Calculated properties

Cu3AsSeS3 [Aem2] by DFT-PBEsol => volume 18.7 Å³/atom